| formula | symmetry | functional | remark | formation energy per atom [eV per atom] |
|---|---|---|---|---|
| FeCo2Ni | R-3m | r²SCAN+rVV10 | doubtful: it includes the strain energy of another functional's geometry | 0.03 |
| ScYN2 | P4/mmm | DFT-LDA | - | -2.20 |
| ScBiAlInO6 | R3 | SevenNet-0 (machine-learned potential) | - | -2.22 |
| Ta3Mo3N4 | P4mm | PET-OMat-S (machine-learned potential) | - | -0.76 |
| SrRuO3 | P4/mbm | MACE-MPA-0 (machine-learned potential) | - | -1.91 |
| YMn2O4 | I41/a | GGA-PBE | not the ground state | -2.32 |
| ordered HfS1.5Se0.5 | P3m1 | PBE+D3(BJ) | - | -1.60 |
| CuAl3 | R-3m | SevenNet-0 (machine-learned potential) | - | -0.06 |
| ZrMo3N4 | Cmmm | PET-OMat-S (machine-learned potential) | - | -0.56 |
| Co4Al3Fe | Im-3m | GGA-PBE | - | -0.45 |
| YSc3Ga3N7 | R3m | PET-OMAD-S (machine-learned potential) | - | -1.18 |
| TiWO5 | Pmc21 | revTPSS | doubtful: it includes the strain energy of another functional's geometry | -2.18 |